Relaxed structures from a DFT study of these cases:
- an In vacancy with added 2 H near the interface of amorphous HfO2 on amorphous In2O3
- an In vacancy near the interface of amorphous HfO2 on amorphous In2O3

They can include metastable forms and reference structures, such as a clean host or a free molecule. Learned potentials proposed many of the starting structures, and made any amorphous part.

A periodic cell (H2Hf40In51O158, charge +3), relaxed in r2SCAN:
251
Lattice="11 0 0 0 11 0 0 0 26.2338" pbc="T T T"
O 10.878 9.505 0.006
Hf 7.729 8.15 0.204
Hf 5.6 5.462 0.284
O 9.528 7.162 0.262
O 5.831 9.481 0.273
O 10.975 4.583 0.415
In 1.812 5.681 0.528
O 3.904 6.422 0.528
In 9.832 0.251 0.638
O 1.065 0.842 0.582
O 7.727 0.901 0.756
O 2.716 3.679 1.002
O 2.777 9.67 1.123
In 4.304 8.284 1.348
In 5.733 0.351 1.407
In 0.758 2.913 1.407
O 3.79 1.28 1.61
O 6.523 7.196 1.615
O 8.68 9.376 1.649
O 9.911 2.003 1.915
In 10.753 8.344 1.866
In 7.929 2.87 2.015
O 5.619 4.602 2.07
O 1.511 7.215 2.064
In 2.135 0.162 2.45
O 6.119 2.028 2.659
In 4.223 3.084 2.679
O 0.982 4.729 2.907
O 0.242 10.169 3.078
O 8.23 4.692 3.161
O 1.361 1.956 3.314
In 7.532 9.213 3.323
O 5.67 10.201 3.282
In 6.381 6.031 3.404
O 4.329 7.478 3.366
In 10.16 5.395 3.588
In 2.415 6.438 3.74
O 9.973 7.492 3.686
In 10.31 1.465 3.951
O 8.279 1.976 4.081
O 3.524 4.526 4.147
O 7.096 7.628 4.516
O 2.759 10.566 4.497
In 6.395 0.961 4.586
In 1.605 3.614 4.634
O 4.396 2.018 4.652
In 4.317 9.05 4.828
O 10.429 3.473 4.914
In 0.87 9.599 5.02
O 7.965 10.408 4.981
O 2.331 8.047 5.245
In 8.199 3.737 5.267
O 6.359 5.052 5.327
O 1.312 5.618 5.53
In 8.937 7.623 5.584
O 10.812 0.506 5.715
O 9.213 5.59 5.703
In 4.798 3.713 5.824
In 3.29 0.9 6.106
O 6.751 2.476 6.21
O 5.196 10.728 6.195
O 1.955 2.634 6.442
O 10.429 8.89 6.458
O 4.687 7.964 6.7
In 9.097 10.602 6.669
In 10.802 4.891 6.874
In 2.667 6.707 6.922
In 6.084 6.388 6.981
O 4.2 5.221 7.21
O 7.608 7.989 7.187
In 0.454 1.671 7.545
O 4.297 2.324 7.523
O 2.03 10.941 7.568
O 9.907 3.163 7.728
In 5.855 9.454 7.821
In 6.178 1.487 7.934
O 1.544 5.038 8.151
O 7.59 10.88 8.182
O 10.306 0.133 8.371
O 1.652 7.684 8.432
In 3.015 3.667 8.517
In 0.556 9.398 8.485
O 7.153 5.427 8.551
O 9.854 5.965 8.582
In 8.258 7.322 9.116
O 4.962 0.048 9.196
O 1.61 2.174 9.397
O 6.231 8.196 9.383
In 2.862 0.402 9.525
In 9.22 3.983 9.521
In 0.68 6.25 9.618
O 6.678 2.463 9.694
O 9.797 8.809 9.651
In 8.959 10.952 9.967
In 6.15 4.504 10.088
O 4.14 4.13 10.172
O 1.627 9.948 10.253
O 9.593 1.903 10.648
O 10.918 4.562 10.644
In 5.476 1.279 10.94
O 3.588 7.232 11.123
O 7.998 4.265 11.246
O 8.055 7.237 11.238
In 0.59 2.637 11.259
In 5.642 7.834 11.264
O 3.527 1.168 11.404
O 0.583 7.151 11.529
O 5.853 5.807 11.739
In 2.143 8.587 11.7
In 9.751 8.327 11.825
O 8.582 10.067 11.781
In 3.786 5.306 11.98
O 2.046 4.178 12.194
O 6.857 1.002 12.345
In 8.353 2.496 12.372
In 0.225 5.339 12.757
In 7.799 5.805 12.757
O 0.676 9.81 12.921
O 10.185 3.505 12.96
O 4.782 3.616 13.034
O 1.207 1.691 13.126
In 3.158 2.41 13.082
O 5.832 8.658 13.137
O 9.667 6.673 13.447
O 3.224 9.06 13.394
In 7.23 10.164 13.366
O 10.449 9.416 13.639
H 9.559 0.459 13.78
O 9.29 1.363 14.007
O 7.273 3.304 14.144
O 4.002 6.034 14.149
In 2.172 10.569 14.338
O 3.718 0.995 14.524
Hf 0.066 2.619 14.623
O 0.931 4.525 14.645
O 6.834 5.884 14.581
Hf 4.402 8.052 14.702
Hf 5.497 4.234 14.797
O 1.095 7.14 14.831
O 8.372 8.911 14.856
H 10.804 10.689 14.97
O 6.863 0.27 15.169
Hf 10.141 7.92 15.217
O 0.44 0.33 15.335
O 1.164 8.492 15.448
Hf 2.467 5.474 15.573
Hf 7.869 2.118 15.696
O 9.542 3.434 15.735
O 3.498 3.758 15.74
O 5.944 8.319 15.883
O 3.6 9.776 15.98
Hf 4.819 0.541 16.186
O 5.845 2.565 16.232
O 9.198 6.394 16.289
O 3.325 7.197 16.338
Hf 7.074 6.816 16.439
O 0.929 2.369 16.546
O 9.121 0.74 16.608
Hf 8.018 10.021 16.579
O 5.638 5.317 16.678
O 10.021 9.252 16.868
Hf 9.303 4.626 17.328
O 1.849 5.027 17.417
Hf 2.323 8.588 17.369
Hf 0.071 0.768 17.481
O 6.171 10.649 17.487
O 3.608 1.118 17.629
O 7.935 3.123 17.571
Hf 2.533 3.066 17.67
O 7.757 8.312 17.743
O 1.411 10.341 17.915
Hf 6.179 3.973 18.025
O 0.722 7.472 18.075
O 7.593 5.578 18.234
O 4.348 3.41 18.533
O 10.622 4.433 18.741
O 8.467 10.319 18.815
O 1.46 1.651 18.949
Hf 10.005 8.572 18.859
O 10.027 1.585 19.053
O 3.204 9.006 19.142
Hf 6.539 9.636 19.159
Hf 1.221 5.815 19.347
Hf 2.91 0.129 19.417
O 5.811 7.808 19.384
O 2.098 3.853 19.65
O 3.159 6.205 19.624
O 9.037 7.18 19.879
O 4.931 10.682 19.942
O 6.08 4.458 20.08
Hf 0.202 2.934 20.162
Hf 7.125 6.379 20.214
O 10.502 9.913 20.251
Hf 8.906 0.584 20.435
Hf 4.056 3.666 20.525
Hf 4.022 7.637 20.529
O 7.18 1.784 20.599
O 0.463 7.446 20.574
O 3.65 1.685 20.768
O 7.173 10.231 21.062
O 0.265 4.912 21.164
O 1.924 10.728 21.21
O 8.412 5.113 21.273
O 9.554 2.479 21.358
O 5.466 6.63 21.519
Hf 5.606 0.766 21.552
Hf 0.84 9.082 21.74
Hf 7.434 3.471 21.842
Hf 9.883 6.518 21.828
O 1.072 2.455 21.996
O 3.176 4.706 21.99
O 7.79 7.576 21.98
O 2.764 8.055 22.035
O 5.345 2.843 22.15
O 9.311 0.112 22.373
O 10.004 8.512 22.624
O 4.237 10.916 22.74
Hf 2.458 1.059 22.84
Hf 8.039 9.544 22.884
Hf 1.306 4.443 23.021
O 6.455 4.769 23.202
O 0.655 6.466 23.172
Hf 10.218 1.773 23.296
Hf 6.484 6.792 23.38
O 6.769 0.318 23.515
O 8.199 2.772 23.525
Hf 4.434 4.38 23.61
O 6.161 8.823 23.645
O 0.804 0.584 23.834
O 2.977 2.812 23.822
O 1.157 9.033 23.818
O 9.218 6.272 23.882
O 10.746 3.648 24.004
O 4.562 6.417 23.982
Hf 2.625 7.304 24.006
O 2.481 5.223 24.513
Hf 5.029 10.301 24.541
Hf 10.472 7.869 24.673
O 8.595 9.016 24.79
O 3.137 0.423 24.876
O 3.528 8.897 24.93
O 9.348 1.117 25.03
Hf 7.42 1.767 25.105
In 9.399 4.744 25.318
O 6.914 6.558 25.406
O 4.978 3.857 25.499
O 5.483 1.117 25.595
O 1.275 7.369 25.599
Hf 1.781 10.084 25.558
In 3.536 2.233 25.883
O 7.821 3.623 26.191

A periodic cell (H2Hf40In51O158, charge -1), relaxed in r2SCAN:
251
Lattice="11 0 0 0 11 0 0 0 26.2338" pbc="T T T"
O 10.893 9.523 0.036
Hf 7.709 8.211 0.215
O 5.845 9.523 0.227
Hf 5.508 5.544 0.3
O 9.51 7.195 0.277
O 10.983 4.615 0.426
In 9.829 0.265 0.594
O 1.086 0.853 0.563
O 3.86 6.546 0.603
O 7.729 0.912 0.724
In 1.779 5.767 0.657
O 2.719 3.73 0.986
O 2.833 9.689 1.126
In 5.735 0.39 1.37
In 0.773 2.936 1.41
In 4.404 8.367 1.533
O 3.782 1.313 1.579
O 6.507 7.308 1.71
O 8.68 9.398 1.666
O 9.923 2.001 1.857
In 10.699 8.381 1.942
In 7.949 2.887 2.025
O 5.574 4.675 2.076
O 1.478 7.306 2.167
In 2.151 0.161 2.456
O 6.104 2.07 2.615
In 4.189 3.124 2.668
O 1.034 4.783 2.879
O 8.244 4.722 3.07
O 5.654 10.138 3.133
O 0.229 10.201 3.124
O 1.386 1.961 3.277
In 7.504 9.124 3.329
In 6.488 5.964 3.462
O 4.292 7.514 3.485
In 10.166 5.339 3.611
O 9.905 7.441 3.704
In 2.388 6.473 3.838
In 10.305 1.379 3.875
O 8.273 1.956 4.032
O 3.505 4.558 4.168
In 6.359 0.933 4.499
O 2.744 10.517 4.455
O 4.319 2.05 4.57
In 1.585 3.614 4.649
O 7.115 7.584 4.584
O 10.438 3.401 4.686
O 7.954 10.408 4.889
In 4.328 9.035 4.979
In 0.891 9.62 5.119
O 6.431 5.001 5.396
O 2.313 8.037 5.377
In 8.325 3.555 5.451
O 1.259 5.582 5.57
O 10.726 0.444 5.673
O 9.266 5.454 5.705
In 8.951 7.48 5.668
In 4.825 3.697 5.783
In 3.24 0.88 6.043
O 5.168 10.791 6.011
O 6.703 2.383 6.143
O 1.839 2.537 6.418
O 10.402 8.824 6.448
In 9.031 10.501 6.63
O 4.724 7.959 6.786
In 10.787 4.848 7.05
In 2.662 6.671 7.031
In 6.052 6.269 7.144
O 4.207 5.155 7.218
O 9.67 2.974 7.332
O 7.642 7.799 7.289
O 4.253 2.291 7.409
O 1.922 10.804 7.427
In 0.367 1.483 7.502
In 6.02 1.217 7.714
O 7.481 10.702 8.032
O 1.632 4.947 8.118
In 5.939 9.127 8.211
O 10.176 6.409 8.328
O 10.202 10.953 8.383
In 2.995 3.501 8.51
O 7.37 4.938 8.519
O 1.758 7.598 8.631
In 0.328 9.069 8.561
O 4.717 10.808 8.82
In 8.321 6.921 9.126
In 8.72 3.283 9.247
O 5.979 7.219 9.179
O 1.586 2.003 9.309
In 2.699 0.148 9.438
O 6.632 2.206 9.502
In 0.766 5.929 9.746
O 9.556 8.702 9.703
O 10.529 4.151 9.792
In 8.709 10.635 10.026
In 6.071 4.351 10.1
O 4.079 4.01 10.183
O 1.389 9.845 10.341
O 6.639 9.649 10.389
O 9.357 1.626 10.542
In 5.692 0.531 10.667
In 0.418 2.722 11.017
O 3.731 0.79 11.185
O 7.876 4.065 11.193
O 7.968 7.06 11.216
In 5.758 7.757 11.237
O 3.631 7.294 11.273
O 1.67 4.686 11.444
O 0.468 7.104 11.441
O 5.777 5.659 11.786
In 9.67 8.159 11.815
In 2.048 8.515 11.793
In 3.668 5.278 11.928
O 8.963 10.091 12.143
O 6.774 0.892 12.347
In 8.284 2.353 12.301
O 1.255 1.711 12.72
O 10.236 3.494 12.672
In 7.764 5.564 12.736
In 3.316 1.938 12.822
In 0.244 5.371 12.91
H 10.716 9.947 13.064
O 4.324 3.645 13.171
O 5.833 8.616 13.199
O 0.22 9.144 13.282
O 9.562 6.671 13.41
In 7.267 10.1 13.397
O 3.076 9.002 13.534
H 9.434 0.419 13.714
O 9.318 1.36 13.914
O 7.112 3.327 13.951
O 4.081 6.054 14.211
O 1.353 4.105 14.345
Hf 0.205 2.479 14.417
O 0.983 6.637 14.448
O 3.745 0.864 14.518
O 6.932 5.843 14.592
In 2.121 10.367 14.721
Hf 5.422 4.319 14.786
Hf 4.497 8.068 14.782
O 8.741 9.091 14.911
O 6.926 0.339 15.141
Hf 10.473 7.893 15.062
O 9.606 3.543 15.184
O 0.712 0.696 15.346
Hf 2.413 5.551 15.457
Hf 7.947 2.313 15.565
O 1.073 8.847 15.807
O 3.509 3.893 15.941
O 6.114 8.205 15.914
O 3.792 9.752 16.081
Hf 4.9 0.611 16.161
O 5.962 2.641 16.267
O 9.537 6.394 16.272
O 3.26 7.207 16.338
Hf 7.329 6.761 16.447
O 9.083 0.995 16.596
O 5.717 5.338 16.613
Hf 8.143 10.164 16.587
O 0.527 2.776 16.695
Hf 10.156 4.478 16.886
O 8.219 3.613 17.235
O 1.381 5.156 17.216
O 10.14 9.826 17.193
Hf 0.06 0.749 17.388
Hf 2.27 8.592 17.422
O 6.187 10.631 17.411
O 3.618 1.295 17.541
Hf 2.552 3.166 17.629
O 8.035 8.377 17.692
O 1.593 10.474 17.922
Hf 6.342 4.091 17.989
O 0.623 7.604 18.196
O 7.351 5.857 18.328
O 4.39 3.604 18.501
O 1.48 1.743 18.888
O 10.499 4.484 18.873
Hf 9.919 8.674 18.872
O 8.324 10.475 18.874
O 10.066 1.565 19.07
O 3.24 9.119 19.225
Hf 6.465 9.762 19.166
Hf 2.903 0.227 19.374
Hf 1.081 5.901 19.379
O 3.032 6.374 19.49
O 5.809 7.94 19.472
O 2.09 3.993 19.55
O 4.961 10.932 19.85
O 9.014 7.256 19.974
Hf 0.193 2.982 20.103
O 6.141 4.457 20.126
Hf 7.105 6.45 20.239
O 10.428 9.964 20.316
Hf 8.904 0.65 20.447
Hf 4.083 3.736 20.484
Hf 3.97 7.677 20.523
O 7.182 1.857 20.6
O 0.462 7.499 20.687
O 3.61 1.802 20.785
O 7.091 10.293 21.118
O 0.27 4.99 21.203
O 1.91 10.799 21.182
O 9.554 2.551 21.344
O 8.4 5.199 21.347
O 5.42 6.66 21.546
Hf 5.605 0.856 21.56
Hf 7.428 3.545 21.833
Hf 0.814 9.167 21.772
O 3.178 4.774 21.949
Hf 9.855 6.597 21.87
O 1.07 2.539 21.977
O 7.766 7.665 22.049
O 2.75 8.098 22.062
O 5.346 2.9 22.17
O 9.271 0.184 22.398
O 9.989 8.585 22.682
O 4.232 10.965 22.711
Hf 2.449 1.121 22.801
Hf 8.011 9.607 22.906
Hf 1.294 4.498 23.012
O 6.445 4.819 23.236
Hf 10.213 1.843 23.268
O 0.614 6.51 23.251
Hf 6.475 6.836 23.405
O 6.755 0.372 23.54
O 8.193 2.816 23.515
Hf 4.415 4.441 23.6
O 6.144 8.87 23.675
O 0.785 0.627 23.756
O 2.975 2.863 23.81
O 9.169 6.337 23.927
O 1.147 9.07 23.853
O 10.739 3.706 24.009
O 4.558 6.47 24.039
Hf 2.609 7.342 24.031
O 2.491 5.266 24.488
Hf 5.013 10.348 24.536
Hf 10.465 7.913 24.713
O 8.585 9.091 24.831
O 3.113 0.467 24.853
O 3.522 8.954 24.9
O 9.363 1.176 25.014
Hf 7.427 1.814 25.097
In 9.398 4.796 25.342
O 4.95 3.933 25.505
O 6.87 6.614 25.461
O 5.467 1.187 25.58
O 1.283 7.408 25.645
Hf 1.811 10.098 25.593
In 3.528 2.276 25.867
O 7.846 3.632 26.187

A periodic cell (H2Hf40In51O158, charge -1), relaxed in r2SCAN:
251
Lattice="11 0 0 0 11 0 0 0 26.2338" pbc="T T T"
O 10.915 9.522 0.029
Hf 5.398 5.557 0.206
Hf 7.726 8.226 0.221
O 5.855 9.54 0.209
O 9.52 7.211 0.286
O 10.958 4.622 0.439
O 1.103 0.871 0.54
In 9.822 0.252 0.59
O 3.803 6.602 0.625
O 7.729 0.914 0.717
In 1.728 5.801 0.774
O 2.717 3.759 0.969
O 2.844 9.725 1.109
In 5.735 0.42 1.349
In 0.779 2.928 1.365
In 4.411 8.411 1.548
O 3.789 1.349 1.562
O 8.703 9.442 1.657
O 9.928 2.006 1.824
O 6.541 7.469 1.799
In 7.961 2.91 2
O 5.553 4.754 2.014
In 10.692 8.436 1.963
O 1.473 7.396 2.223
In 2.163 0.191 2.441
O 6.106 2.122 2.584
In 4.195 3.174 2.642
O 1.05 4.867 2.866
O 8.232 4.749 3.053
O 5.637 10.186 3.12
O 0.236 10.254 3.135
O 1.399 2.009 3.251
In 7.461 9.109 3.291
In 6.483 5.997 3.439
O 4.284 7.556 3.502
In 10.154 5.372 3.59
O 9.856 7.462 3.682
In 10.314 1.403 3.839
In 2.389 6.532 3.881
O 8.281 1.985 4.014
O 3.508 4.599 4.159
O 2.759 10.559 4.439
In 6.369 0.969 4.469
O 4.335 2.095 4.546
O 10.436 3.44 4.625
In 1.577 3.667 4.634
O 7.085 7.605 4.615
O 7.95 10.421 4.833
In 4.341 9.078 4.987
In 0.919 9.684 5.143
In 8.348 3.584 5.442
O 6.449 5.033 5.385
O 2.327 8.093 5.42
O 1.272 5.622 5.596
O 10.729 0.5 5.654
O 9.291 5.488 5.728
In 8.941 7.512 5.651
In 4.835 3.744 5.764
In 3.246 0.941 6.012
O 5.173 10.839 5.999
O 6.718 2.415 6.125
O 1.84 2.598 6.405
O 10.406 8.855 6.428
In 9.035 10.535 6.561
O 4.742 7.996 6.795
In 10.792 4.928 7.113
In 6.085 6.308 7.135
In 2.688 6.725 7.067
O 4.231 5.2 7.216
O 9.681 3.029 7.326
O 7.673 7.838 7.305
O 4.256 2.34 7.387
O 1.932 10.865 7.385
In 0.367 1.53 7.481
In 6.013 1.255 7.689
O 7.483 10.739 7.966
O 1.651 5.023 8.155
In 5.943 9.17 8.2
O 10.204 10.967 8.33
O 10.214 6.527 8.389
In 3.002 3.55 8.49
O 7.388 4.992 8.544
In 0.285 9.056 8.566
O 1.79 7.661 8.675
O 4.718 10.846 8.811
In 8.325 6.987 9.167
O 6.008 7.277 9.182
O 1.582 2.053 9.286
In 8.717 3.319 9.257
In 2.688 0.193 9.406
O 6.63 2.232 9.481
O 10.538 4.203 9.747
In 0.796 5.985 9.81
O 9.56 8.778 9.795
In 8.674 10.706 9.89
In 6.069 4.37 10.107
O 4.072 4.04 10.18
O 1.372 9.9 10.322
O 6.68 9.725 10.367
O 9.337 1.64 10.522
In 5.676 0.581 10.662
In 0.433 2.79 11
O 3.707 0.803 11.177
O 7.868 4.076 11.208
O 3.664 7.308 11.221
In 5.776 7.791 11.234
O 7.971 7.159 11.262
O 1.654 4.747 11.478
O 0.513 7.181 11.514
In 2.123 8.566 11.707
O 5.785 5.691 11.774
In 3.675 5.302 11.947
In 9.706 8.2 11.906
O 8.893 10.205 12.107
In 8.291 2.368 12.34
O 6.722 0.93 12.364
O 10.236 3.526 12.629
H 9.388 10.887 12.608
O 1.232 1.706 12.675
In 7.757 5.597 12.748
In 3.286 1.948 12.828
In 0.219 5.394 13.002
O 4.33 3.637 13.15
O 5.782 8.656 13.184
O 9.528 6.66 13.426
O 0.037 9.135 13.424
In 7.172 10.162 13.443
O 3.028 8.991 13.512
H 10.73 10.036 13.596
O 9.258 1.366 13.916
O 7.091 3.345 13.979
O 4.004 6.04 14.175
O 1.32 4.056 14.342
Hf 0.104 2.401 14.353
O 3.77 0.873 14.517
O 6.852 5.855 14.581
O 0.837 6.586 14.659
Hf 5.411 4.28 14.792
Hf 4.457 8.043 14.782
In 2.19 10.386 14.756
O 8.593 9.041 14.855
O 6.883 0.337 15.168
O 9.618 3.588 15.184
Hf 10.435 7.992 15.243
O 0.69 0.644 15.309
Hf 8.004 2.271 15.509
Hf 2.376 5.498 15.46
O 1.168 8.856 15.801
O 3.494 3.845 15.94
O 6.063 8.188 15.908
O 3.813 9.731 16.078
Hf 4.914 0.621 16.181
O 5.971 2.603 16.265
O 3.259 7.155 16.346
O 9.443 6.399 16.353
Hf 7.269 6.728 16.452
Hf 8.087 10.11 16.546
O 9.096 0.9 16.603
O 5.7 5.286 16.621
O 0.504 2.699 16.708
Hf 10.135 4.487 16.891
O 10.072 9.517 16.972
O 8.237 3.564 17.231
O 1.384 5.082 17.239
Hf 0.062 0.743 17.356
Hf 2.268 8.535 17.441
O 6.186 10.632 17.439
O 3.592 1.238 17.552
Hf 2.538 3.129 17.629
O 7.876 8.362 17.741
Hf 6.354 4.029 17.98
O 1.518 10.413 17.951
O 0.613 7.546 18.185
O 7.325 5.81 18.335
O 4.395 3.542 18.49
Hf 9.868 8.623 18.834
O 8.409 10.402 18.828
O 1.479 1.7 18.89
O 10.5 4.443 18.882
O 10.073 1.518 19.057
Hf 6.514 9.684 19.142
O 3.203 9.068 19.256
Hf 2.895 0.171 19.373
Hf 1.088 5.852 19.389
O 3.039 6.336 19.495
O 5.79 7.894 19.512
O 2.098 3.945 19.557
O 4.966 10.841 19.845
O 9.024 7.199 19.948
Hf 0.197 2.936 20.096
O 6.141 4.406 20.126
Hf 7.093 6.396 20.247
O 10.438 9.884 20.286
Hf 8.923 0.595 20.431
Hf 4.091 3.673 20.468
O 7.195 1.799 20.57
Hf 3.972 7.625 20.553
O 0.486 7.427 20.71
O 3.618 1.737 20.773
O 7.139 10.245 21.075
O 0.274 4.938 21.21
O 1.903 10.753 21.192
O 9.559 2.498 21.332
O 8.402 5.152 21.343
Hf 5.613 0.792 21.526
O 5.425 6.606 21.6
Hf 7.439 3.485 21.813
Hf 0.817 9.11 21.764
O 3.191 4.728 21.922
Hf 9.856 6.552 21.869
O 1.069 2.484 21.977
O 7.779 7.624 22.026
O 5.359 2.843 22.149
O 2.753 8.026 22.1
O 9.306 0.13 22.378
O 9.996 8.539 22.677
O 4.244 10.912 22.692
Hf 2.466 1.077 22.793
Hf 8.024 9.566 22.891
Hf 1.301 4.455 23.007
O 6.471 4.759 23.241
Hf 10.229 1.792 23.259
O 0.551 6.442 23.295
Hf 6.56 6.771 23.44
O 6.771 0.317 23.504
O 8.216 2.764 23.49
Hf 4.428 4.409 23.562
O 6.17 8.81 23.679
O 0.811 0.581 23.778
O 2.977 2.836 23.789
O 9.078 6.314 23.924
O 1.151 9.016 23.859
O 10.753 3.654 24.017
Hf 2.63 7.306 24.075
O 4.636 6.404 24.157
O 2.527 5.241 24.429
Hf 5.038 10.313 24.523
Hf 10.47 7.882 24.72
O 3.143 0.449 24.832
O 8.604 9.078 24.821
O 3.532 8.934 24.903
O 9.366 1.12 24.993
Hf 7.437 1.784 25.079
In 9.403 4.759 25.313
O 5.479 1.169 25.543
O 4.937 3.889 25.479
O 6.877 6.599 25.535
Hf 1.815 10.106 25.565
O 1.279 7.355 25.656
In 3.52 2.265 25.849
O 7.874 3.584 26.151

A periodic cell (H2Hf40In51O158, charge -1), relaxed in r2SCAN:
251
Lattice="11 0 0 0 11 0 0 0 26.2338" pbc="T T T"
O 10.893 9.519 0.03
Hf 7.709 8.213 0.202
O 5.856 9.514 0.232
Hf 5.543 5.508 0.307
O 9.517 7.185 0.269
O 10.995 4.622 0.425
In 9.833 0.259 0.598
O 1.089 0.844 0.569
In 1.806 5.759 0.605
O 3.896 6.52 0.599
O 7.728 0.915 0.734
O 2.725 3.722 0.991
O 2.844 9.673 1.132
In 5.734 0.377 1.374
In 0.775 2.941 1.414
In 4.414 8.346 1.523
O 3.782 1.3 1.582
O 6.537 7.309 1.731
O 8.684 9.388 1.659
O 9.925 2.006 1.852
In 10.699 8.348 1.92
In 7.942 2.876 2.031
O 5.585 4.655 2.091
O 1.485 7.275 2.143
In 2.152 0.151 2.451
O 6.098 2.053 2.628
In 4.185 3.105 2.674
O 1.028 4.761 2.893
O 8.236 4.695 3.117
O 5.638 10.111 3.138
O 0.228 10.178 3.091
O 1.389 1.949 3.278
In 7.492 9.085 3.307
In 6.47 5.956 3.482
O 4.302 7.474 3.476
In 10.168 5.331 3.633
O 9.925 7.434 3.716
In 2.384 6.437 3.814
In 10.309 1.375 3.862
O 8.271 1.925 4.03
O 3.502 4.533 4.174
In 6.351 0.905 4.499
O 2.73 10.494 4.458
O 4.312 2.018 4.579
O 7.123 7.568 4.598
O 10.43 3.383 4.694
In 1.574 3.6 4.659
O 7.934 10.384 4.862
In 4.32 9.01 4.957
In 0.866 9.566 5.062
O 2.306 8.01 5.342
In 8.309 3.543 5.424
O 6.416 4.991 5.415
O 10.749 0.422 5.645
O 1.237 5.565 5.572
O 9.254 5.434 5.722
In 8.949 7.46 5.689
In 4.819 3.673 5.784
In 3.226 0.85 6.045
O 5.154 10.755 6.033
O 6.691 2.365 6.136
O 1.842 2.518 6.418
O 10.398 8.819 6.435
In 9.038 10.499 6.573
O 4.708 7.928 6.765
In 2.648 6.66 7.004
In 10.752 4.829 7.084
O 4.192 5.133 7.221
In 6.038 6.25 7.172
O 9.637 2.936 7.318
O 7.626 7.788 7.305
O 4.239 2.265 7.415
In 0.362 1.474 7.477
O 1.92 10.793 7.471
In 6.005 1.204 7.711
O 7.477 10.693 7.971
O 1.626 4.943 8.107
In 5.921 9.128 8.165
O 10.172 6.469 8.297
O 10.196 10.943 8.34
In 3.007 3.511 8.503
O 7.346 4.96 8.547
O 1.771 7.62 8.609
In 0.349 9.093 8.566
O 4.723 10.79 8.856
In 8.32 6.943 9.147
In 8.667 3.252 9.227
O 5.946 7.274 9.198
O 1.581 2.002 9.295
In 2.705 0.136 9.46
O 6.632 2.187 9.493
O 10.472 4.192 9.672
In 0.77 5.957 9.704
O 9.588 8.73 9.746
In 8.682 10.648 9.908
In 6.076 4.339 10.14
O 4.084 4.021 10.175
O 6.719 9.7 10.391
O 1.379 9.88 10.423
O 9.354 1.595 10.512
In 5.696 0.529 10.694
In 0.399 2.799 10.89
O 3.725 0.845 11.198
O 7.884 4.024 11.207
O 7.961 7.1 11.229
O 3.588 7.33 11.338
In 5.749 7.788 11.256
O 1.666 4.618 11.38
O 0.475 7.012 11.427
O 5.772 5.686 11.771
In 9.711 8.12 11.834
In 3.651 5.301 11.91
In 1.949 8.496 11.919
O 8.926 10.133 12.134
H 1.159 0.597 12.262
In 8.32 2.312 12.334
O 6.728 0.915 12.396
O 1.251 1.509 12.587
O 10.317 3.412 12.595
H 9.641 10.526 12.667
In 7.742 5.545 12.756
In 3.383 1.97 12.867
In 0.253 5.297 12.908
O 4.346 3.685 13.144
O 5.823 8.679 13.196
O 0.128 8.958 13.237
O 9.543 6.554 13.37
In 7.245 10.168 13.501
O 3.067 9.048 13.583
O 7.109 3.457 13.941
O 9.231 1.431 13.984
O 1.424 3.94 14.228
O 4.048 6.059 14.197
O 3.741 0.888 14.546
Hf 0.06 2.443 14.457
O 0.918 6.502 14.509
O 6.856 5.957 14.578
Hf 5.424 4.376 14.794
Hf 4.494 8.07 14.794
In 2.144 10.383 14.823
Hf 10.499 7.965 14.92
O 8.669 9.096 14.929
O 6.897 0.396 15.188
O 9.626 3.692 15.157
O 0.725 0.72 15.357
Hf 2.402 5.506 15.444
Hf 7.983 2.35 15.5
O 1.063 8.829 15.803
O 3.51 3.872 15.938
O 6.081 8.26 15.941
O 3.797 9.765 16.122
Hf 4.92 0.658 16.195
O 5.967 2.674 16.248
O 9.479 6.442 16.281
O 3.232 7.194 16.314
Hf 7.329 6.817 16.442
O 9.079 1.061 16.633
O 5.71 5.374 16.616
Hf 8.154 10.224 16.603
O 0.466 2.795 16.696
Hf 10.106 4.564 16.903
O 8.225 3.657 17.211
O 1.407 5.141 17.224
O 10.137 9.868 17.195
Hf 0.052 0.785 17.406
Hf 2.263 8.579 17.429
O 6.195 10.681 17.444
O 3.627 1.314 17.573
Hf 2.537 3.187 17.637
O 7.998 8.436 17.725
O 1.599 10.482 17.898
Hf 6.343 4.111 17.969
O 0.621 7.607 18.219
O 7.354 5.882 18.318
O 4.38 3.639 18.493
O 1.473 1.755 18.882
O 10.508 4.516 18.891
Hf 9.909 8.689 18.852
O 8.336 10.509 18.886
O 10.068 1.581 19.101
O 3.215 9.112 19.232
Hf 6.488 9.761 19.166
Hf 2.901 0.228 19.362
Hf 1.087 5.909 19.401
O 3.047 6.366 19.501
O 5.809 7.945 19.476
O 2.087 3.996 19.571
O 4.952 10.906 19.858
O 9.029 7.262 19.973
Hf 0.19 3 20.115
O 6.154 4.457 20.115
Hf 7.114 6.454 20.229
O 10.435 9.957 20.311
Hf 8.902 0.664 20.463
Hf 4.085 3.754 20.479
Hf 3.98 7.681 20.522
O 7.181 1.861 20.61
O 0.485 7.487 20.717
O 3.626 1.812 20.767
O 7.091 10.3 21.123
O 0.269 4.991 21.227
O 1.912 10.814 21.184
O 9.546 2.57 21.363
O 8.397 5.208 21.353
Hf 5.591 0.864 21.542
O 5.43 6.65 21.542
Hf 7.429 3.551 21.839
Hf 0.819 9.174 21.764
Hf 9.858 6.602 21.873
O 1.069 2.544 21.986
O 3.174 4.776 21.963
O 7.769 7.676 22.045
O 2.766 8.109 22.063
O 5.343 2.912 22.169
O 9.279 0.187 22.408
O 9.996 8.589 22.682
O 4.237 10.978 22.718
Hf 2.441 1.123 22.807
Hf 8.014 9.612 22.907
Hf 1.294 4.498 23.028
Hf 10.21 1.852 23.28
O 6.45 4.817 23.252
O 0.615 6.511 23.274
Hf 6.479 6.835 23.396
O 8.187 2.82 23.527
O 6.764 0.37 23.558
Hf 4.419 4.438 23.6
O 6.151 8.867 23.684
O 0.782 0.638 23.767
O 2.972 2.865 23.819
O 1.157 9.081 23.843
O 9.166 6.343 23.926
O 10.737 3.712 24.024
O 4.558 6.468 24.019
Hf 2.622 7.349 24.019
O 2.49 5.271 24.513
Hf 5.019 10.352 24.533
Hf 10.476 7.917 24.704
O 8.596 9.095 24.831
O 3.111 0.457 24.858
O 3.536 8.949 24.901
O 9.36 1.185 25.027
Hf 7.423 1.813 25.101
In 9.396 4.811 25.354
O 4.952 3.919 25.506
O 6.87 6.613 25.464
O 5.464 1.181 25.59
O 1.306 7.441 25.644
Hf 1.818 10.079 25.6
In 3.524 2.265 25.87
O 7.83 3.653 26.203
